Calculated properties

compound  system  functional  remark  transition-state energy (relative to the separated reactants) [eV]  activation barrier (from the adsorbed state) [eV]  shift of the transition-state energy by the inhibitor (inhibited less uninhibited surface, each at its best site) [eV]  reaction energy (from the separated reactants to the adsorbed products) [eV]  reaction energy (from the separated reactants to the separated products) [eV]
pristine amorphous HfO2  reaction Ru(tmm)(CO)3 → Ru(tmm)(CO)2* + CO (Ru(tmm)(CO)3 = tricarbonyl(trimethylenemethane)ruthenium) at a full inhibitor layer of aniline (bound by aniline → C6H6N* + H*; 1.7 per nm²), less one molecule per cell,, A = 1.19 nm² per cell  r2SCAN+rVV10  not checked against measurements; one patch of a glass that a learned potential made; the reference layer relaxed to a lower form  0.30  1.42  0.16  -0.17  0.32